DFT results

compound	space group	case	theory	remark	result
orthorhombic Sn<sub>2</sub>GeSiO<sub>8</sub>	Pmmm	-	r2SCAN meta-GGA	doubtful: it includes the strain energy of another functional's geometry	energy of formation -2.1 eV per atom
CaSeO4	I41/a	-	GGA-PBE	without LO-TO splitting	top optical phonon 810 cm⁻¹
3R-CuYO<sub>2</sub>	-	-	GGA-PBEsol	without LO-TO splitting	top optical phonon 674 cm⁻¹
trigonal NiAg<sub>2</sub>In	P3m1	at 8 GPa	PET-OMat-S (machine-learned potential)	-	volume 16 Å³ per atom